First-principles data

Within HSE, LaPb (space group Pm-3m) is found to have a N(E) within ~0.2 eV of EF of 1.125 states/eV per atom and an average vF of 4.948 10⁵ m/s. Nb3MoN4 (space group P-6m2) was studied in r²SCAN, where its N(E) within ~0.2 eV of EF equals 0.267 states/eV per atom.